DFT results

Fe3NiS6 (R-3) was studied in HSE06 (remark: doubtful), where its magnetic moment equals 0.60 Bohr magnetons per atom.
Within PBEsol+SOC, Al2 Fe1 Ir2 Mn1 Sc2 (P-4m2) is found to have a magnetic moment of 0.37 Bohr magnetons per atom.
Within HSE06, the Co-In-Ag-Al compound Co2InAg3Al4 (Amm2) is found to have a magnetic moment of 0.14 Bohr magnetons per atom.
Within BLYP, AlB2-type chromium diboride is found to have a magnetic moment of 0.52 Bohr magnetons per atom.
Ga2 Mn1 O8 Sb1 (Cmmm) (at 5 GPa) was studied in r2SCAN+rVV10, where its magnetic moment equals 0.17 Bohr magnetons per atom.
the Nb-W-Fe-Co compound NbWFe2Co8 (P-4m2) (+2.25% biaxial strain in the (100) plane) was studied in N12, where its magnetic moment equals 0.94 Bohr magnetons per atom.
Within AM05, hexagonal iron germanide is found to have a magnetic moment of 0.69 Bohr magnetons per atom. Experiment gives FeGe (B20, P213) a saturation moment per atom of 0.5 μB (bulk, field-saturated helimagnet).
Mn3GaVSe8 (manganese gallium vanadium selenide) (R3m) was studied in PBEsol (remark: doubtful), where its magnetic moment equals 0.42 Bohr magnetons per atom.
Within r2SCAN+SOC, MnS (Fm-3m) (remark: not the ground state) is found to have a magnetic moment of 2.36 Bohr magnetons per atom.
VTe5 (vanadium telluride) (Cmcm) was studied in rVV10, where its magnetic moment equals 0.17 Bohr magnetons per atom.
Br5 I1 Mo1 Tl2 (I4mm) was studied in r2SCAN, where its magnetic moment equals 0.22 Bohr magnetons per atom.
As2 Cu1 O6 (P-1) (-1.6% uniaxial strain along [010]) was studied in LMBJ, where its magnetic moment equals 0.11 Bohr magnetons per atom.
NbMo2CrN2 (niobium molybdenum chromium nitride) (P4mm) (+3% biaxial strain in the (001) plane, other dimensions held) was studied in HSE06 (remark: doubtful), where its magnetic moment equals 0.41 Bohr magnetons per atom.
the Fe-Zn compound FeZn6 (Fm-3m) (+1% biaxial strain in the (111) plane) was studied in PBEsol, where its magnetic moment equals 0.15 Bohr magnetons per atom.
D019 Fe3Ga (-2% uniaxial strain along [0001]) was studied in LDA, where its magnetic moment equals 1.47 Bohr magnetons per atom.
MnFe4Co4Ni (P4mm) was studied in PBEsol, where its magnetic moment equals 1.44 Bohr magnetons per atom.